Computed values

[r2SCAN] Y6As5F (#12): ε″ (interband, 3 eV) = 7.6, ε″ (interband, 5 eV) = 8.2
[r2SCAN] Ti3NbAl3 (#176): ε″ (interband, 3 eV) = 18, ε″ (interband, 5 eV) = 6.6
[r2SCAN] Sc4NCl5 (#12): ε″ (interband, 0.5 eV) = 0.58, ε″ (interband, 0.75 eV) = 6.3, ε″ (interband, 1 eV) = 10, ε″ (interband, 1.25 eV) = 6.4, ε″ (interband, 1.5 eV) = 8.9, ε″ (interband, 2 eV) = 8.8
[r2SCAN] Sc3MgPt4 (#123): ε″ (interband, 3 eV) = 5.0, ε″ (interband, 5 eV) = 14
[r2SCAN] Sr5Al4 (#12): ε″ (interband, 3 eV) = 7.3, ε″ (interband, 5 eV) = 3.7
[r2SCAN] YMgGe (#139): ε″ (interband, 3 eV) = 11, ε″ (interband, 5 eV) = 8.7
[r2SCAN] Sc3Pd2Si4 (#12): ε″ (interband, 3 eV) = 13, ε″ (interband, 5 eV) = 9.2
[r2SCAN] PtTi6N4 (#63): ε″ (interband, 0.5 eV) = 96, ε″ (interband, 0.75 eV) = 54, ε″ (interband, 1 eV) = 36, ε″ (interband, 1.25 eV) = 28, ε″ (interband, 1.5 eV) = 25, ε″ (interband, 2 eV) = 16